First-principles data

Ga<sub>2</sub>O<sub>3</sub> in the amorphous phase, Ga atom (bonded to 5 O; 3.52 Å from the defect) at an O vacancy holding one H (charge -1; as H on metal; the missing O was bonded to 3 Ga; nearest metals Ga at 1.7 Å, Ga at 1.9 Å, Ga at 2.2 Å, Ga at 2.7 Å and Ga at 3.2 Å) / r2SCAN meta-GGA (remark: such values missed their lab check; a learned potential made the glass; metals trap two of the electrons, and in HSE06 such forms are almost never as stable as charge +1) / ⁷¹Ga quadrupolar coupling constant C_Q -18.8 MHz / η<sub>Q</sub> 0.75
amorphous InGaZnO<sub>4</sub> quenched at 3 K/ps, O atom (bonded to 2 In and 1 Zn; to 3 In and 1 Zn without the defect; 3.78 Å from the defect) at an O vacancy holding two H (charge +2; as one H on metal and a hydroxyl; the missing O was bonded to 2 In, 1 Ga and 1 Zn; nearest metals Ga at 1.9 Å, Zn at 2.1 Å, In at 2.3 Å, In at 2.5 Å and Zn at 3.3 Å) / r2SCAN meta-GGA (remark: such values missed their lab check; a learned potential made the glass) / NQCC C_Q for ¹⁷O 5.04 MHz / η<sub>Q</sub> 0.28
Ru at the Σ = 5 (310)[001] symmetric tilt grain boundary in bcc Mo, Mo-site substitution, solute areal density 1.27 nm⁻² / r2SCAN + Landauer transport (remark: this method missed its lab check on pure metals' clean boundaries; may not be converged) / increase in resistance-area product over the clean boundary 0.031 fΩ m² / RA product 0.700 fΩ m² / 1 − T̄ (T̄ = mean electron transmission probability) 46.2 % / conductance per area from the Landauer formula 0.6601 ×10¹⁵ S/m²
O vacancy occupied by two H in amorphous In-Ga-Zn oxide with In:Ga:Zn = 1:4:1, E<sub>F</sub> at the CBM, chemical potentials referenced to ½O<sub>2</sub> and ½H<sub>2</sub> / HSE06 hybrid DFT (remark: a learned potential made the glass; not checked against measurements) / SD of E<sub>form</sub> over sites (charge state +2) 0.49 eV / SD of E<sub>form</sub> over sites (charge state 0) 0.34 eV
gaseous IrH(acac)(OH)(CO), acac: acetylacetonate / ωB97X-D3(BJ) / dipole moment μ 5.38 D
gas-phase protolysis Pt(MeCp)(CH3)3 + HI → Pt(MeCp)(CH3)2I + CH4 / ωB97M-V//ωB97X-D3(BJ) (remark: this method missed its lab check on activation energies) / singlet TS enthalpy at 298 K with respect to the isolated reactants (step 2 of 2) 69.3 kJ mol⁻¹
amorphous Al<sub>2</sub>O<sub>3</sub> with 7.2×10¹⁴ OH/cm², reaction Ru(tmm)(CO)3 → Ru(tmm)(CO)2* + CO (Ru(tmm)(CO)3 = tricarbonyl(trimethylenemethane)ruthenium) at a full inhibitor layer of aniline (bound by aniline + OH* → C6H6N* + H2O; 4.5 per nm²), less one molecule per cell,, surface cell area 1.11 nm² / rev-vdW-DF2//r2SCAN+rVV10 (remark: not checked against measurements; from a constrained structure, not a true saddle; one patch of a glass that a learned potential made; the slab has a lower form) / TS energy relative to separated reactants 3.24 eV / activation energy E<sub>a</sub> referenced to the adsorbed state 3.68 eV / change in transition-state energy due to the inhibitor (inhibited − uninhibited, most favorable site on each) 2.37 eV
cyclo[CH(O)CHCHCHCHCH]* decomposition to C<sub>6</sub>H<sub>6</sub>* and adsorbed atomic oxygen on the (211) surface of rhodium / harmonic transition-state theory on optB88-vdW//rev-vdW-DF2 (remark: the same calculation in rev-vdW-DF2 missed its lab check on barriers) / log10 of the rate constant of the forward reaction in s⁻¹ at 200 °C 6.9 / log10 of the rate constant of the forward reaction in s⁻¹ at 300 °C 8.0 / log10 of the rate constant of the forward reaction in s⁻¹ at 400 °C 8.8 / log10 of the backward rate constant in site⁻¹ s⁻¹ at 300 °C and unit coverages -2.7